- Ca2N2Br in #15: r2SCAN meta-GGA E_f -1.27 eV per atom
- CsRbAsH in #8: r2SCAN+rVV10 E_f -0.44 eV per atom
- Ti2V2Ni in #139: r2SCAN meta-GGA E_f -0.17 eV per atom
- Rb3Mn2Cl4F3 in #44: r2SCAN+U E_f -2.41 eV per atom
- GaSeBr in #31: r2SCAN+rVV10 E_f -0.83 eV per atom
- Y2C2Te in #15: r2SCAN meta-GGA E_f -0.92 eV per atom
- C24H32FeN8O4 in #2: r2SCAN+rVV10 E_f -0.16 eV per atom
- Pa3PuO8 in #221: r2SCAN meta-GGA E_f -3.87 eV per atom
- La6RuAg2 in #14: r2SCAN meta-GGA E_f -0.21 eV per atom
- AgMg2PuO6 in #146: r2SCAN meta-GGA E_f -2.22 eV per atom
- KAgClF in #186: r2SCAN+rVV10 E_f -1.75 eV per atom
- Y4Ga3Si in Pmm2: r2SCAN meta-GGA E_f -0.81 eV per atom
- NbMnCo4 in #216: r2SCAN meta-GGA E_f -0.13 eV per atom
- Hf2FeIr9 in #123: r2SCAN meta-GGA E_f -0.58 eV per atom
- Cu2(OH)3Cl in #62: r2SCAN+U E_f -0.97 eV per atom [measured: formation enthalpy = -396.2 kcal/mol for Cu4Cl2(OH)6 (atacamite)]
- Cs4KReO6 in C2/m: r2SCAN meta-GGA E_f -1.77 eV per atom
- CaPd2In5 in #71: r2SCAN meta-GGA E_f -0.50 eV per atom
- Sc3Fe2Co7 in R-3m: r2SCAN meta-GGA E_f -0.22 eV per atom
- RbCu2F4 in #88: r2SCAN meta-GGA E_f -1.99 eV per atom
- Ta2AuAl in Pmmm: r2SCAN meta-GGA E_f -0.21 eV per atom
- BaMnCl4 in #141: r2SCAN+U+rVV10 E_f -2.22 eV per atom
- La2CuGa3 in #187: r2SCAN meta-GGA E_f -0.64 eV per atom
- La4CuNiO8 in #12: r2SCAN+U E_f -2.98 eV per atom
- ZnSc2VO6 in #1: r2SCAN+U E_f -3.02 eV per atom